Calculated properties

| Compound | Space group | Case | Theory | Softest optical mode frequency at q = 0 (negative if unstable) [cm^-1] |
|---|---|---|---|---|
| ZrSn₃S₈ | R-3m, no. 166 | ε_biax = +1.5% in the (0001) plane | r²SCAN | 26.05 |